First-principles data

gas-phase ligand exchange Cu(dmap)2 + Al(CH3)3 → Cu(dmap)(CH3) + Al(dmap)(CH3)2, dmap: 1-dimethylamino-2-propoxide; ωB97X-D3(BJ); Cu–O bond distance (reacting bond, first reactant): 1.88 Å; Mayer bond order of the reacting Cu-O bond in the first reactant: 1.17; net charge on the Cu atom in reactant 1 by Hirshfeld partitioning: 0.57 e; length of the reacting Al–C bond in the second reactant: 1.96 Å; Mayer bond order (MBO) of the reactive Al–C bond in the second reactant: 1.05; Hirshfeld charge of the aluminum atom in the second reactant: 0.59 e